First-principles data

1. isolated Y atom on free-standing monolayer 1H-MoS2 with one Re-for-Mo substitution: r²SCAN+rVV10 (remark: not checked against measurements; a trap on the path costs more to leave) through-sheet diffusion barrier from where the atom lands 3.66 eV